First-principles data

trigonal cobalt aluminum silicide (Co$_{2}$AlSi$_{2}$) (No. 164), (0001) biaxial strain, ε = -3% by revTPSS → DOS within ~0.2 eV of E$_{F}$ 0.260 states/eV per atom